According to r2SCAN+rVV10, Pt2O2(SeO3) in P21/m, No. 11 has a cell volume per atom of 13 Å^3/atom.

According to r2SCAN+U, Cu7V2O6 in P-3 has a cell volume per atom of 11 Å^3/atom.

At the r2SCAN+rVV10 level, Mg3WP4 in P-1, No. 2 shows a cell volume per atom of 20 Å^3/atom.

At the DFT (r2SCAN) level, LiMnTe2 in Pbcn, No. 60 shows a cell volume per atom of 24 Å^3/atom.

According to r2SCAN+rVV10, AgHf2Se4 in P2/m, No. 10 has a cell volume per atom of 24 Å^3/atom.

At the r2SCAN+U level, Mg2MoO5 in P-1, No. 2 shows a cell volume per atom of 11 Å^3/atom.

At the r2SCAN+U+rVV10 level, PtTiSF6 in Pmmn, No. 59 shows a cell volume per atom of 15 Å^3/atom.

According to DFT (r2SCAN), Cu5GaO4 in C2 has a cell volume per atom of 14 Å^3/atom.

According to DFT (r2SCAN), Ca2ZnP2 in Cmc21 has a cell volume per atom of 22 Å^3/atom.

According to r2SCAN+U, TiNb2O4 in P1, No. 1 has a cell volume per atom of 12 Å^3/atom.

At the DFT (r2SCAN) level, Fr2CsScF6 in Fm-3m, No. 225 shows a cell volume per atom of 23 Å^3/atom.

According to DFT (r2SCAN), Ti4Ru3Cu3 in P21/m has a cell volume per atom of 14 Å^3/atom.